DFT results

- diamond cubic Si (space group Fd-3m), (311) surface, 9.8 Å film, hydrogen-capped: PBE electron affinity 3.68 eV
- cassiterite (SnO2), (1 0 0) slab, 9.5 Å film: PBEsol electron affinity 6.44 eV; vs measured: SnO2 (P42/mnm): electron affinity = 4.8 eV
- 2H-MoTe2 (space group P63/mmc, hexagonal): r²SCAN+rVV10 (remark: doubtful: two programs disagree under rev-vdW-DF2) hole mass (harmonic mean over directions) 1.358 m_e
- FeRu2V (space group Fm-3m, cubic), Ta on the vanadium site (Ta_V), 12.5% Ta: PBEsol lattice constant a 5.935 Å, mean distance from the doped site to its 8 nearest neighbours 2.615 Å, change in volume per atom 1.368 %
- AlGaPAs (space group P3m1, trigonal), In on the Ga site (In_Ga) (next to 3 As and 1 P), 1 in 8: SevenNet-0 (machine-learned potential) substitution energy 0.54 eV
- ordered Mg0.8Zn0.2O (space group R-3m, rhombohedral), Al on the Mg site (Al_Mg) (site 2 of 2), 1 in 16: LDA (remark: doubtful) net spin moment of the cell 0.120 μB, largest spin moment on one atom 0.034 μB
- orthorhombic WTe2, 2D sheet, 1 layer: PET-MAD-S 1.6 (machine-learned potential) (remark: doubtful: it includes the strain energy of another functional's geometry) formation energy -0.10 eV/atom
- Au2NdSi2(1 0 0) slab (space group I4/mmm, tetragonal), 4.3 Å film: PBEsol (remark: not the ground state) mean distance to the nearest neighbour 2.608 Å, distance between the film's outermost nuclei 2.190 Å, shortest distance between two atoms 2.485 Å
- RuTaN (space group P4/nmm, tetragonal): PBE lattice constant a 3.024 Å, lattice constant c 7.980 Å
- VSi5C6 (space group P-4m2, tetragonal): PBEsol density of states within about 0.4 eV of the Fermi level 0.198 states/eV per atom
- Ge2Sb4Se3Te5 (space group Cm, monoclinic), 2D sheet, 1 layer: HSE06@PBE calculated smallest direct gap 0.793 eV
- NiIrGe2 (space group Pmn21, orthorhombic): MACE-MPA-0 (machine-learned potential) volume 14.9 Å³/atom
- Pt2O2SeS (space group Pm, monoclinic): vdW-DF-cx volume 14.4 Å³/atom
- YGaPb (space group P-62m): SevenNet-0 (machine-learned potential) formation energy -0.46 eV/atom
- In4Sb3N (space group P-43m, cubic): PBEsol formation energy 0.13 eV/atom
- NiPtCoFe3 (space group Amm2, orthorhombic): EAM (force field) volume 11.6 Å³/atom
- EuO (space group Fm-3m), neutral H interstitial, 32-atom cell: r²SCAN (remark: doubtful) density of states within about 0.4 eV of the Fermi level 0.639 states/eV per atom, spin polarisation near the Fermi level 86.76 %
- Zn2MgAs2P4 (space group P-42m, tetragonal), neutral Zn vacancy (V_Zn), 36-atom cell, from the pure elements: r²SCAN formation energy 0.50 eV
- Ti2ZrCN2 (space group P3m1), (11-20) surface, 7.7 Å film: LDA calculated band gap 0.00 eV
- In2GeSiO7 (space group Cm): revPBE mean electron effective mass 0.30 m_e
- face-centered cubic Pd(1 1 0) slab, 9.6 Å film: r²SCAN work function 4.89 eV; vs measured: work function = 5.07 eV (single crystal, (110) face, recommended from several methods)
- ordered Zr0.5Ti0.5Si2 (space group Amm2, orthorhombic), Sc on the Zr site (Sc_Zr), 20% Sc: r²SCAN density of states within about 0.4 eV of the Fermi level 0.244 states/eV per atom
- AlFe2Cr(1 1 0) slab (space group Fm-3m, cubic), 5.9 Å film: PBE (remark: doubtful) density of states within about 0.2 eV of the Fermi level 1.043 states/eV per atom, spin polarisation near the Fermi level -44.41 %, largest spin moment on one atom 1.947 μB
- IrPtO4 (space group P-421m), (100) surface, 9.1 Å film: PBE work function 6.66 eV